DFT results

We ran r²SCAN+rVV10 on trigonal TaHfTiSe6 [P3m1, No. 156] and found that its formation energy from the elements is -1.23 eV/atom.

When rhombohedral Al4InN2P3 [R3m, No. 160] (+2% biaxial strain in the (10-10) plane) is calculated with r²SCAN+rVV10, the atomic volume is 17.6 A^3/atom.